Computed values

1. Ir(CH2CHCH2)(CO)3(ads) → Ir(CH2CHCH)(CO)3(ads) + H(ads) on Ir(111) at a NH precoverage of 5.6 nm⁻², 1.61 nm² cell: optB88-vdW//rev-vdW-DF2 (remark: the same calculation in rev-vdW-DF2 missed its lab check on clean surfaces' barriers; a bond is so stretched that an adsorbate may be little more than its pieces; a ligand is bound by another atom than usual; the layer rearranges into a higher form than its reference, and a lower one may exist; an adsorbed state may be short-lived; the layer has a lower arrangement that the search missed; the barrier may be far too high, as the path may not begin at the reactant's lowest pose; the search may have missed a lower arrangement of the layer) activation energy (Ea) relative to the adsorbed reactant state 0.81 eV